Calculated properties

| Formula | Symmetry | Case | Theory | Remark | Result |
|---|---|---|---|---|---|
| orthorhombic Zr₃HfO₈ | Pmm2, no. 25 | neutral vacant O site (site 3 of 6), calculated in a cell of 24 atoms | HSE06@PBE | - | calculated maximum gap around the Fermi energy 3.593 eV; calculated energy gap between occupied and unoccupied states 1.870 eV |
| orthorhombic AgCd₂AlTe₄ | Pmm2, no. 25 | - | GGA-PBE | doubtful: the average over energy may be far from the value at the Fermi level itself, and can even change the other way | N(E) within ~0.4 eV of EF 0.049 states/eV per atom |